First-principles data

* GaN (gallium nitride), boron–hydrogen complex (B$_{\mathrm{Ga}}$–H$_{\mathrm{i}}$), charge +1, Cs symmetry, local vibrational mode: the 2nd highest of 13: r2SCAN H→D isotope shift of the defect's harmonic vibrational frequency -8.9 1/cm, harmonic H/D frequency ratio with the defect's H replaced by D 1.010, ¹¹B→¹⁰B isotope shift of the harmonic frequency for the defect's B atom 29.3 1/cm
* monoclinic HfO2 [P21/c], N on O's site next to interstitial H, charge +2, at a 3-fold site of O, C1 symmetry, local vibrational mode: the highest of 3, mainly a stretch of N-H: r2SCAN H→D isotope shift of the defect's harmonic vibrational frequency -916.3 1/cm, harmonic H/D frequency ratio with the defect's H replaced by D 1.369, ν$_{harm}$(¹⁵N) − ν$_{harm}$(¹⁴N) for isotopic substitution of the defect N -7.4 1/cm
* Si (silicon), palladium–hydrogen complex (Pd$_{\mathrm{Si}}$–H$_{\mathrm{i}}$), charge -1, C1 but nearly Cs symmetry, local vibrational mode: the only one, mainly a stretch of Pd-H: r2SCAN (remark: the structure may be metastable in r2SCAN; the ground state's spin is unsure) H→D isotope shift of the defect's harmonic vibrational frequency -534.8 1/cm, harmonic H/D frequency ratio with the defect's H replaced by D 1.409
* 4H-silicon carbide, magnesium–hydrogen complex (Mg$_{\mathrm{Si}}$–H$_{\mathrm{i}}$), 4H polytype, charge -1, Cs symmetry, local vibrational mode: the highest of 3, mainly a stretch of C-H: r2SCAN (remark: rough, as the stretch pulls hard on its neighbours) H→D isotope shift of the defect's harmonic vibrational frequency -843.1 1/cm, harmonic H/D frequency ratio with the defect's H replaced by D 1.369, ¹²C→¹³C isotope shift of the harmonic frequency for one C atom 1.09 Å from the defect's H -7.7 1/cm
* alpha-quartz SiO2 [P3221], C on Si's site next to Ge on Si's site, charge 0, C1 symmetry, local vibrational mode: the 3rd highest of 5, in a phonon gap: r2SCAN (remark: its lab check passed, but had no case like this) harmonic isotope shift ν(¹³C) − ν(¹²C) for substitution of the defect C atom -20.5 1/cm
* beta-silicon nitride, carbon–vacancy complex (CSi–VSi), charge -4, C1 symmetry, local vibrational mode: the highest of 2 found about its light atoms, mainly a stretch of N-C: r2SCAN (remark: the structure may be metastable in r2SCAN; further local modes may be missing) harmonic isotope shift ν(¹³C) − ν(¹²C) for substitution of the defect C atom -30.4 1/cm, Δω$_{harm}$ (¹⁴N → ¹⁵N at an N site 1.25 Å from the defect C) -28.6 1/cm